Calculated properties

compound & symmetry & method & average DOS within approximately ±0.4 eV of the Fermi level [states/eV per atom] \\
\hline
Ba$_{2}$MgAg$_{3}$Zn$_{4}$ & C222, No. 21 & SOGGA & 0.565 \\